Computed values

| Crystal | Case | Method | Density of states within about 0.2 eV of the Fermi level [states/eV per atom] |
|---|---|---|---|
| NbN | (11-20) film, about 7 Å thick, with Mo for the outermost Nb | GGA-PBEsol | 0.585 |